Simulation summary

When WRu2Si (P4/mmm) is calculated with HSEsol+SOC, the calculated band gap is 0.00 eV.
We ran OFR2 on tetragonal Ir$_{8}$In (I4/mmm) and found that its calculated band gap is 0.00 eV.